{"compound": "CaBiCoO5", "space_group": "P21/c", "method": "HSE", "sizes of the largest moments within atomic spheres (Co) [μB]": 2.93, "sizes of the largest moments within atomic spheres (O) [μB]": 0.23}
{"compound": "K3HgF6", "space_group": "P21/c, #14", "method": "r²SCAN", "energy above hull [meV/atom]": 2, "cohesive energy [eV/atom]": 3.16, "density [g/cm³]": 3.92, "formation energy with spin-orbit coupling [eV/atom]": -2.341}
{"compound": "YScCr2B8", "space_group": "P2/m, #10", "method": "r²SCAN", "resistivity times mean free path along worst axis [×10⁻¹⁶ Ω m²]": 287}
{"compound": "Ti2RhC", "space_group": "R-3m, #166", "method": "r²SCAN", "mean interband ε2 from 800 to 2500 nm": 36}
{"compound": "KAu(IO3)4", "space_group": "P1", "method": "r2SCAN shifted to the HSE06 gap", "onset of direct absorption at 1 per μm [eV]": 3.64, "calculated onset above band gap [eV]": 0.05, "onset of direct absorption at 10 per μm [eV]": 3.79, "direct absorption at 589 nm [per μm]": 0.00, "efficiency of an ideal solar cell 0.5 μm thick by direct absorption [%]": 0.7}
{"compound": "ordered SrSn1.5Ge0.5", "space_group": "Pmm2, #25", "method": "r²SCAN", "mean Bader basin volume (Sr) [Å³]": 21.7, "mean Bader basin volume (Sn) [Å³]": 37.8, "mean Bader basin volume (Ge) [Å³]": 32.4}
{"compound": "Sr2FeHfO6", "space_group": "Fm-3m, #225", "method": "HSE", "sizes of the largest moments within atomic spheres (Fe) [μB]": 3.57}
{"compound": "Rb2AuI6", "space_group": "P-1, #2", "method": "r2SCAN+rVV10", "formation energy [eV per atom]": -0.74}